Calculated properties

## the aqueous conversion of [Pb(NH2OH)(OH)(H2O)4]⁺ (distorted pentagonal pyramidal, singlet, ligand bound by 1 amine N, protonated at O on N) to [Pb(NH2OH)(OH)(H2O)]⁺ (trigonal pyramidal, singlet, ligand bound by 1 amine N, protonated at O on N), balanced by liquid water; ligand, in any protonation state: hydroxylamine
r2SCAN-D4/SMD//B3LYP-D4 with no outer waters results
remark: not checked against measurements
ΔG°(25 °C): -19.2 kJ mol⁻¹

## one Co atom on free-standing monolayer 1H-MoSe2 with two Se vacancies, one in each face and as close as they can be
r2SCAN+rVV10 results
remark: this method missed its lab check
adsorption energy at the most stable site, relative to the isolated atom (positive = bound): 3.50 eV
E_TS (through-sheet penetration, free atom = 0): -2.25 eV
relative energy of the deepest site (zero: Co atom in its bulk): 1.39 eV
ΔE_TS for passing through the sheet (ref. bulk Co): 2.65 eV
most favourable site energy, adatom on the perfect sheet taken as zero: -1.50 eV
energy of the penetration transition state referenced to the adatom on the pristine sheet: -0.24 eV